DFT results

* Hf$_2$CN$_4$ (P-3m1, #164), +3% biaxial strain in the (0001) plane, other dimensions held: GLLB-SC calculated lowest direct bandgap 4.153 eV
* Ag$_2$ZnSnS$_3$Te (Cm, #8), Cm order with 50% unlike pairs: PET-OMat-S (machine-learned potential) ΔE$_f$ -0.30 eV atom⁻¹